Computed values

| Compound | Symmetry | Functional | Absorption threshold for vertical transitions at α = 1 μm⁻¹ [eV] | Calculated onset energy in excess of the band gap E$_g$ [eV] | Absorption threshold for vertical transitions at α = 10 μm⁻¹ [eV] | α$_{direct}$ at λ = 589 nm [per μm] | Ideal PCE at 0.5 μm absorber thickness (direct transitions only) [%] |
|---|---|---|---|---|---|---|---|
| Co1 O6 Pd1 Te1 | P-31c, No. 163 | r2SCAN+U shifted to the HSE06 gap | 3.01 | 0.09 | 3.15 | 0.00 | 4.4 |